Simulation summary

When TiCu2Pt2 (I4/mmm) is calculated with DFT-HSE06, the DOS within ~0.2 eV of EF is 0.344 states/eV per atom.